Calculated properties

[r²SCAN+rVV10] bare Ru(0001), reaction Ru(EtCp)2 → C14H17Ru* + H* (by C-H scission; Ru(EtCp)2 = bis(ethylcyclopentadienyl)ruthenium) at a full inhibitor layer of C6H6 (bound by C6H6 → C6H6*; 2.5 per nm²), 1.57 nm² cell (remark: includes a rearrangement of the surface; the inhibitors move aside, over an unknown barrier): Bader charge of the reacting Ru atom at the transition state = 0.07 e, Bader charge of the reacting C atom at the transition state = -0.25 e, Bader charge of the reacting H atom at the transition state = 0.00 e